Simulation summary

1. CoSi2 ALD (thermal, substrate: Si-terminated CoSi2(111), pulse 1: Co(acetylacetonate)2, pulse 2: Si2H6), doses: 10 Pa for 2 s then 100 Pa for 10 s, with 5 s purges, acac: acetylacetonate: a mean-field microkinetic model on optB88-vdW//rev-vdW-DF2 (worse than guessing on published processes) (remark: this model missed its lab check; growth from the precursor alone may be false; the model has no sink for the precursor's carbon, so any that stays limits growth; saturation is unsure, as dense layers rebuild the surface; no growth of CoSi2, with solid SiO2 favoured; that may be false, as this functional puts deposition too far uphill) net number of Co atoms deposited per unit area per cycle at 100 °C 0.00 atoms/nm², net number of Si atoms deposited per unit area per cycle at 100 °C 0.00 atoms/nm², net number of Co atoms deposited per unit area per cycle at 200 °C 0.00 atoms/nm², net number of Si atoms deposited per unit area per cycle at 200 °C 0.00 atoms/nm², net number of Co atoms deposited per unit area per cycle at 300 °C 0.00 atoms/nm², net number of Si atoms deposited per unit area per cycle at 300 °C 0.00 atoms/nm²